DFT results

| formula | system | theory | net Bader charge on the adsorbate [e] | work function change on adsorption [eV] |
|---|---|---|---|---|
| MeOH adsorbed on graphite(0001) | non-dissociative adsorption, θ = 0.77 nm⁻² | r2SCAN+rVV10 | -0.01 | 0.36 |